DFT results

Compound, Space group, System, Functional, Mean distance from Si to 2 O neighbours (for the defect's Si) [Å], Net spin moment [μB]
beta-Ga2O3, C2/m, "Si substituting for Ga next to Li substituting for Ga (SiGa–LiGa), charge state +1, 4-fold coordinated Ga site, C1 symmetry", r2SCAN, 1.633, 2